First-principles data

We ran GGA-PBEsol on Cu3Ni2 (R-3m) (remark: doubtful) and found that its net magnetic moment μ is 0.06 μB/atom.

When H2MnO2 (C2/m) is calculated with PBE0, the net magnetic moment μ is 0.00 μB/atom.

We ran GGA-PBEsol on Fe2RuZn (Fm-3m) and found that its net magnetic moment μ is 1.49 μB/atom.

When Mn2NiCdSb2 (R3m) is calculated with GGA-PBEsol, the net magnetic moment μ is 1.24 μB/atom.

When Cl6NiTi (R3) is calculated with rev-vdW-DF2, the net magnetic moment μ is 0.25 μB/atom.

We ran r²SCAN on MnHf3O4F6 (Fm-3m) and found that its net magnetic moment μ is 0.00 μB/atom.

When Ag2AlCo (P3m1) (uniaxially strained by +0.75% along [11-20]) is calculated with GGA-PBEsol (remark: doubtful), the net magnetic moment μ is 0.27 μB/atom.

When B2MnO6Zr (R-3) is calculated with GGA-PBEsol, the net magnetic moment μ is 0.50 μB/atom.

When CoCu8Ni3 (Pm-3m) (under biaxial strain of -3.6% in the (110) plane) is calculated with GGA-PBE, the net magnetic moment μ is 0.14 μB/atom.

When CrMn5GaGe (Amm2) is calculated with GGA-PBEsol (remark: doubtful), the net magnetic moment μ is 0.78 μB/atom.

When GeMnSeTe (R3m) is calculated with GGA-PBEsol (remark: not the ground state), the net magnetic moment μ is 1.20 μB/atom.

We ran vdW-DF-C09 on CoFe2Rh (P4/mmm) and found that its net magnetic moment μ is 2.13 μB/atom.